Simulation summary

1. an isolated pair of neutral He and B atoms, lowest electronic state found, head-on collision, by centre-of-mass energy: scalar-relativistic LDA (remark: not checked against measurements) distance of closest approach at 1 eV 1.372 Å, distance of closest approach at 3 eV 1.029 Å, distance of closest approach at 10 eV 0.752 Å, distance of closest approach at 30 eV 0.557 Å, distance of closest approach at 100 eV 0.3631 Å, distance of closest approach at 300 eV 0.2066 Å
2. low-density amorphous structure of InGaZnO$_{4}$ at 5.24 grams per cubic centimetre, mean spectrum of 32 random O atoms, defect-free, 1 eV broadening, energy scale calibrated to ZnO's measured peak: r²SCAN with a full core hole (remark: not checked against measurements; a learned potential made the glass) σ$_{abs}$ at the only O K-edge peak 0.96 Mb
3. gaseous CaH2⁻, doublet, anion of: calcium dihydride: ωB97X-D3(BJ) Ca Hirshfeld charge -0.24 e, partial charge per H atom (Hirshfeld) -0.38 e, spin population (Hirshfeld) of the calcium atom 0.95, Hirshfeld atomic spin population of each H 0.03
4. gas-phase reaction CO → C + O: rev-vdW-DF2//PBE0-D3(BJ) (remark: not checked against measurements) reaction enthalpy at 298 K 1104.4 kJ mol⁻¹
5. wurtzite GaN in P6$_{3}$mc, iron atom occupying a gallium lattice site, charge 0, spin 5/2, about C3v symmetry, nucleus: Fe with 4 N at 1.96 to 1.97 Å, part of the defect and with the most spin: HSE06 (remark: transition-metal guests' couplings missed their lab check; the orbital term is left out, and may be large) ⁵⁷Fe hyperfine principal value of smallest magnitude -15.4 MHz, principal value of A(⁵⁷Fe) with the middle absolute value -15.5 MHz, principal ⁵⁷Fe hyperfine coupling constant of largest magnitude -15.5 MHz, core contribution to A$_{iso}$(⁵⁷Fe) -27.3 MHz
6. V_O defect in the interface region of a-HfO$_{2}$ on a-Al$_{2}$O$_{3}$, 1.7 Å into the amorphous HfO2 from interface 2, at a site bonded to 1 Al + 2 Hf: HSE06 (remark: one site in one model; a metastable level; the glass itself may hold the carrier; includes a wider rearrangement of the stack; the carrier is trapped on other atoms nearby; not converged with the cell's size; this method missed its lab check) ε(+1/-1) − E$_{VBM}$, a-HfO$_{2}$ 4.84 eV
7. the gas-phase dissociative ionization e⁻ + HfCpBr2 → HfCpBr + Br⁺ + 2 e⁻: B2GP-PLYP-D3(BJ)//ωB97X-D3(BJ) (remark: not checked against measurements; a ground state's spin is unsure) 0 K thermochemical threshold energy 16.35 eV
8. OH-terminated α-cristobalite SiO$_{2}$(101) bearing 4.9 single Si–OH groups per square nanometer, Hf atom (in C4H9Cl2HfO; bonded to O and 2 Cl, and to 2 O of the surface) of the adsorbed product of the step O-HfCl3* + tBuOH → O-HfCl2(OtBu)* + HCl (earlier: HfCl4 binds at O-H and loses Cl as HCl), coverage 0.61 per nm²: r²SCAN+rVV10 (remark: the product may have lower forms) bonded Hf–O distance 1.93 Å, shortest Hf–Cl bond length 2.35 Å, largest bonded Hf–Cl distance 2.41 Å, shortest Hf–O bond length to the surface 1.93 Å, maximum bond length r$_{max}$(Hf–O_surf) 2.37 Å, height along the surface normal, measured from the adsorbate-free slab's topmost heavy atom 1.3 Å
9. the gas-phase reaction TeHMe → TeMe + H: a collision-limit estimate on CCSD(T)//PBE0-D3(BJ) (remark: not checked against measurements; spin-orbit coupling is treated only roughly) log10 of the upper-bound first-order rate constant (s⁻¹) in the high-pressure limit at 200 °C -13.8, log10 of the upper-bound first-order rate constant (s⁻¹) in the high-pressure limit at 300 °C -8.6, log10 of the upper-bound first-order rate constant (s⁻¹) in the high-pressure limit at 400 °C -5.0
10. the aqueous cleavage of the Si-N bond of Si(NHSiH3)2(NH2)-NHSiH3 (a cluster model of silicon nitride) by HF, 3 further explicit waters, etchant at 1 mol/L, associative path: ωB97M-V/C-PCM//B3LYP-D4 (remark: this method missed its lab check; probably overstates the barrier, as another protonated group would leave first; ωB97M-V's Si-N barriers are far below those from measured etch rates) effective activation Gibbs energy at 25 °C (maximum rise above the lowest preceding minimum, reactants included) 68.8 kJ mol⁻¹, log₁₀(k$_{TST}$/s⁻¹) per bond (25 °C, [etchant] = 1 M) 0.7
11. a-In–Ga–Zn–O with cation ratio In:Ga:Zn = 1:3:2, O atom (bonded to 1 In and 2 Ga; to 2 Ga and 1 Zn without the defect; 3.88 Å from the defect) at an O vacancy holding one H (charge -1; as H on metal; the missing O was bonded to 1 In, 1 Ga and 1 Zn; nearest metals Zn at 1.8 Å, In at 2.3 Å, Ga at 2.8 Å, Zn at 3.2 Å and Ga at 3.5 Å): LAK on r²SCAN geometries (remark: such values missed their lab check; a learned potential made the glass; metals trap two of the electrons, and in HSE06 such forms are almost never as stable as charge +1; includes a lasting rearrangement of the glass) oxygen-17 quadrupolar coupling C_Q 4.15 MHz
12. the aqueous conversion of [Cu(H2NSO3)(H2O)3] (roughly tetrahedral, singlet, ligand bound by 1 amide N) to [Cu(H2NSO3)(H2O)2] (T-shaped, singlet, ligand bound by 1 amide N), balanced by liquid water; ligand, in any protonation state: sulfamate: r²SCAN-D4/SMD//B3LYP-D4 with no outer waters (remark: not checked against measurements) standard Gibbs energy change at 25 °C -3.2 kJ mol⁻¹
13. 4H-SiC (P63mc) at a substitutional N doping level of 7.6×10²⁰/cm³ (1.56% of C lattice sites), periodic array of neutral dopants, site beside 4 Si (quasi-cubic), at the undoped r2SCAN lattice, site symmetry 3m, no spin-orbit coupling: r2SCAN (remark: the same calculation in HSE06 missed its lab check; another form is close in energy, and other methods may prefer it) electron optical effective mass 0.422 m_0, bare plasma frequency ω$_{p}$ 1.57 eV
14. polar orthorhombic (Pca21) HfO2 with Sc on 6.25% of the cation sites and compensating vacancies on 1.56% of the O sites, (001) film at -3% biaxial strain, one quasi-random Hf30Sc2O63 cell, uniform polarization reversal through the tetragonal structure: r²SCAN+rVV10 (remark: this method missed its lab check; real films switch at far lower fields) intrinsic coercive field from the maximum slope of the switching path, forward 16.4 MV/cm, theoretical intrinsic coercivity from the steepest slope of the polarization-reversal path, backward 15.8 MV/cm
15. a-In–Ga–Zn–O with cation ratio In:Ga:Zn = 1:4:1, O atom (neighbours Ga at 1.81 Å (which has 4 O), Ga at 1.84 Å (4 O), Ga at 2.27 Å (4 O); 2.72 Å from the defect) at an O vacancy holding one H (charge 0; as H on metal; the missing O was bonded to 2 Ga and 1 Zn; nearest metals Ga at 1.8 Å, Ga at 2.0 Å, Zn at 2.1 Å, Ga at 2.9 Å and Ga at 3.6 Å): HSE06 on r²SCAN geometries (remark: not checked against measurements; a learned potential made the glass; it may ionize in a larger cell; this form is never the stable one in HSE06) ¹⁷O isotropic hyperfine coupling constant -141 MHz, ¹⁷O HFC tensor principal value of least magnitude -134 MHz, principal ¹⁷O HFCC (middle in magnitude) -134 MHz, largest-magnitude principal value of the ¹⁷O hyperfine tensor -154 MHz
16. amorphous SiOCN with 11% H (modelled as Si40O40N18C10H14), one HCl molecule, at one cell's lowest site, centred 2.77 Å from the nearest atom of the undisturbed glass, closest contact H to O 1.99 Å, at rest: r²SCAN+rVV10 (remark: the glass is a bond-switching model; for the intact gas, which may also react with the glass) net Bader charge on the molecule 0.00 e, molecular bond length d 1.297 Å, max. glass-atom displacement 0.05 Å, strain energy of the glass network 0.02 eV
17. an O vacancy near the interface of Hf0.5Zr0.5O2/SiO2 on Si(001), 2.3 Å into the amorphous SiO2 from interface 3, the second interface of SiO2 with Hf0.5Zr0.5O2, at a site bonded to 2 Si: HISS (remark: one site in one model; a metastable level in HSE06; includes a wider rearrangement of the stack; not converged with the cell's size; the same calculation in HSE06 missed its lab check) ε(+2/+1) − E$_{VBM}$, Si 1.20 eV
18. gas-phase reaction [AlMe2Cl]2 → 2 AlMe2Cl: a collision-limit estimate on r²SCAN-D4//PBE0-D3(BJ) (remark: not checked against measurements) log10 of the upper-bound first-order rate constant (s⁻¹) in the high-pressure limit at 200 °C 5.0, log10 of the upper-bound first-order rate constant (s⁻¹) in the high-pressure limit at 300 °C 7.4, log10 of the upper-bound first-order rate constant (s⁻¹) in the high-pressure limit at 400 °C 9.1
19. cubic BAs, germanium atom occupying a boron lattice site, charge +1, no free-carrier scattering, 1e20 defects/cm³: HSE06 (partly with r²SCAN force constants) + T-matrix and Boltzmann transport (remark: the same calculation in r2SCAN missed its lab check on dopants that give free carriers; from a small supercell, whose images affect the defect strongly) reduction in lattice thermal conductivity at 300 K 87 %, Δ(1/κ) at 300 K 4.3 m K/kW
20. gaseous CaH2, name: calcium dihydride: ωB97M-V without VV10//ωB97X-D3(BJ) (remark: not checked against measurements) static isotropic electronic polarizability α$_{iso}$ 7.06 Å^3
21. cubic InP in F-43m, Si_P at the ISF on the (111) plane, charge -1, relative to its site in the bulk on the polar fault's lower-energy side: PBEsol on rescaled r²SCAN geometries (VASP) (remark: not checked against measurements; uncertain by about 0.005 eV from the potential step across the fault) site energy E$_{site}$ in hexagonal (ABA) stacking at a distance of 0.4 Å from the central plane of the fault in the anion-face direction 0.029 eV, site energy at 3.0 Å from the fault center toward the cation face (hexagonal stacking) 0.037 eV, site energy at 3.9 Å from the fault center toward the anion face (cubic stacking) 0.008 eV
22. the gas-phase dissociation Se(NHMe)2 → Se(NHMe) + NHMe: CCSD(T)//ωB97X-D3(BJ) (remark: not checked against measurements) bond dissociation energy at 0 K 2.17 eV
23. the reaction Al(CH3CH(CH2)CH3)3Br* → Al(CH3CH(CH2)CH3)3* + Br* on Al-terminated γ-TiAl(110): harmonic transition-state theory on r²SCAN+rVV10//rev-vdW-DF2 (remark: the same calculation in rev-vdW-DF2 missed its lab check on barriers; only an estimate, as no saddle converged; the slab's lower magnetic state isn't used) log10(k$_{f}$/s⁻¹) at 200 °C 8.4, log10(k$_{f}$/s⁻¹) at 300 °C 9.3, log10(k$_{f}$/s⁻¹) at 400 °C 9.9, log10 of the site-normalized backward rate constant in s⁻¹ at unit coverages, 300 °C 10.1
24. otherwise clean Si(001)-2×1 under −3.0% in-plane strain, reaction GeH3* → GeH2* + H* (decomposition of an adsorbed fragment; the group's H moves to a surface Si atom that is two bonds from its site, and its Ge atom bonds to a surface Si atom that is bonded to its site) at the two atoms of one dimer (Si-GeH3 and Si-H), 2.22 nm² cell: RPBE//r²SCAN+rVV10 (remark: not checked against measurements; a bare dimer is flat rather than buckled in some state; a state with two lone dangling bonds may have a lower, spin-polarized form) energy of reaction 0.37 eV